Simulation summary

Task: estimate the ωB97X-D3(BJ) result for the product complex of the gas-phase reaction Hf(N(CH3)2)3Cp + Si(OH)(NH2)3 → Hf(OSi(NH2)3)(N(CH3)2)3 + CpH (singlet; second reactant: a molecular model of a silanol on nitride; surface modeled: silicon nitride).
Answer: r_Hf–C (bond cleaved in the reaction) 3.29 Å, Mayer bond index of the Hf-C bond that the reaction cleaves 0.15, r_H–O (bond cleaved in the reaction) 2.73 Å, Mayer bond index of the H-O bond that the reaction cleaves 0.00, d(Hf–O) for the bond formed by the reaction 2.07 Å and MBO(Hf–O) for the bond formed during the reaction 0.78

Task: estimate the PBEsol ΔSCF on HSE06 geometries result for a Ga atom (bonded to 4 O at 1.85 to 2.00 Å; 1.8 Å from the defect's centre; 0.8 Å into the amorphous Al2O3 from the interface) at an O vacancy with added 2 H (charge +4; 0.7 Å into the amorphous InGa3Zn2O8 from the interface) in a stack of a-Al₂O₃/a-InGa₃Zn₂O₈ stack (remark: atoms' shifts narrowly missed their lab check; one small model of the interface; includes a wider rearrangement of the stack; the passivant doesn't stay bonded at the defect).
Answer: Ga 2p core-level shift relative to the same atom in the defect-free structure 1.10 eV, initial-state contribution to the Ga 2p core-level shift relative to the same atom without the defect 1.18 eV and contribution of final-state screening to the gallium 2p XPS shift compared with the same atom without the defect -0.08 eV

Task: estimate the HSE06 at r²SCAN's lattice result for the Li_Zn-Hᵢ associate in B4 zinc oxide (charge 0, C3v symmetry, local vibrational mode: the highest of 5, mainly a stretch of O-H).
Answer: harmonic vibrational frequency 3828 cm^-1

Task: estimate the transition-state theory on optB88-vdW//r²SCAN+rVV10 result for the reaction Cl* + SiHCl3 → H* + SiCl4 on Si(100)-(2×1) with two Cl per dimer, one on each dimer atom (1.18 nm² periodic slab, gas held at 10 Pa) (remark: r2SCAN+rVV10 missed its lab check on sticking probabilities).
Answer: Arrhenius activation energy E_a with the adsorbed state as initial state, T = 250 °C 1.87 eV, log10[k(250 °C)/s⁻¹] for the adsorbed precursor state reacting -6.6, log10(k_rev/s⁻¹) at 250 °C -6.1 and decadic logarithm of the reaction probability per incident molecule at 250 °C -19.8

Task: estimate the PBEsol on HSE06 geometries result for the V_Zn-V_Zn associate in IGZO (InGaZnO₄) (P2/m) (Ga and Zn ordered in rows, charge -1, spin 1/2, about C1 symmetry, nucleus: In with 6 O at 2.08 to 2.27 Å, 2.27 Å from the atom with the most spin).
Answer: ¹¹⁵In nuclear quadrupole coupling constant -192 MHz and atomic spin population (Voronoi partitioning) 0.002 electrons

Task: estimate the RPBE//rev-vdW-DF2 result for the reaction CuO(Cp)* → Cu(Cp)* + O* on Cu(111) (remark: the saddle has no imaginary mode on a rigid slab).
Answer: transition-state energy relative to the adsorbed reactant 0.20 eV

Task: estimate the GGA-PBEsol result for P at the Σ5 (210)[001] symmetric tilt grain boundary in bcc Mo (1.13 solutes per nm² of boundary) (remark: the same calculation in r2SCAN missed its lab check).
Answer: segregation energy at the most favorable segregation site, referenced to the lowest-energy bulk Mo site (negative means segregation is favorable) -2.29 eV

Task: estimate the r²SCAN on r²SCAN+rVV10 geometries result for a surface Ti atom (bonded to 5 O, and to O of the adsorbate; 1.6 Å below the adsorbate-free surface's top heavy atom) beside intact adsorbed iPrOH on hydroxylated anatase TiO₂(001) surface (4.7 terminal OH/nm²) (0.78 nm⁻² coverage) (remark: the real surface's full reconstruction is left out).
Answer: Q_Bader of Ti (ground state) 2.34 e and Bader atomic charge q(Ti) in the core-hole final state, hole charge counted 2.13 e

Task: estimate the harmonic transition-state theory on rev-vdW-DF2 result for Ta(C₂H₅)(CH₃)₃Cl* + H* → Ta(CH₃)₃Cl* + C₂H₆* on Al-terminated Al₃Ta(110) (remark: this method missed its lab check on barriers; a lower minimum lies just before the saddle; only an estimate, as no saddle converged).
Answer: lg(k_f/s⁻¹) at 200 °C, site-normalised, unit coverages 7.5, lg(k_f/s⁻¹) at 300 °C, site-normalised, unit coverages 8.6 and lg(k_f/s⁻¹) at 400 °C, site-normalised, unit coverages 9.4

Q: What does rev-vdW-DF2//r²SCAN+rVV10 give for the removal of one surface atom as Ni(g) on initially clean Ni(111) after adsorption of 1.6 H atoms per nm² (periodic surface cell, 0.62 nm² in area) (remark: not checked against measurements; an upper bound; its electronic state is in doubt)?
A: The ΔE_rem (minimum over sites found, any ligands supplied by the surface) is 6.05 eV.

Q: What does r²SCAN give for Oᵢ in alpha-quartz silica (total magnetic moment 1 μB for q = -1 and 0 μB for q = -2, metastable configuration at q = -1) (remark: such values missed their lab check)?
A: The FWHM at 0 K of the luminescence from hole capture by a centre of charge -2 is 0.58 eV.

Task: estimate the LAK + defect scattering theory result for off-center C on the Al site in ZrAl (Cmcm) (remark: not checked against measurements).
Answer: direction-averaged residual resistivity per atomic percent in the dilute limit 45.6 μΩ cm per at.%

Task: estimate the HSE result for N on O's site in rutile GeO2 (P42/mnm) (charge +2, spin 1/2, about C1 symmetry, nucleus: N with 1 O at 1.41 Å and 2 Ge at 1.86 to 2.04 Å, part of the defect and with the most spin) (remark: this charge is never the stable one).
Answer: smallest-magnitude principal value of the ¹⁴N hyperfine tensor 1.77 MHz, ¹⁴N A-tensor eigenvalue of intermediate magnitude 3.99 MHz, A(¹⁴N) principal value (largest in magnitude) 131 MHz and core polarisation term of the ¹⁴N isotropic HFCC -43.4 MHz

Task: estimate the r²SCAN-D4//ωB97X-D3(BJ) result for the gas-phase dissociative ionization e⁻ + SiF3(NHMe) → SiF3⁺ + NHMe + 2 e⁻ (remark: not checked against measurements).
Answer: thermochemical threshold E_th(0 K) 13.71 eV

Q: What does scalar-relativistic ωB97M-V give for the Be–Be pair (neutral atoms, isolated) (lowest state found, E(AB) − E(A) − E(B)) (remark: not checked against measurements)?
A: The V(r = 0.6 Å) is 42.98 eV, the V(r = 0.7 Å) is 29.49 eV, the V(r = 0.8 Å) is 21.54 eV, the V(r = 0.9 Å) is 16.23 eV, the V(r = 1 Å) is 12.25 eV and the V(r = 1.1 Å) is 9.126 eV.

Task: estimate the HSE06 on r²SCAN geometries result for a Zn atom (neighbours O at 1.96, 1.97, 2.14, 2.14 and 2.15 Å; nearest metal Zn at 2.85 Å; 4.08 Å from the defect) at interstitial H (charge 0; as H on metal; nearest metals Zn at 1.7 Å, Zn at 1.7 Å, In at 3.0 Å, Ga at 3.3 Å and Zn at 3.7 Å) in amorphous indium gallium zinc oxide with an atomic ratio of In:Ga:Zn = 5:1:6 (remark: a learned potential made the glass; the structure isn't a minimum in HSE06; the isotropic part lacks core polarization; this form is never the stable one in HSE06).
Answer: isotropic ⁶⁷Zn hyperfine coupling constant -12.4 MHz, ⁶⁷Zn hyperfine tensor eigenvalue closest to zero -11.3 MHz, ⁶⁷Zn hyperfine principal value (intermediate in magnitude) -11.7 MHz and principal ⁶⁷Zn hyperfine coupling constant of largest magnitude -14.1 MHz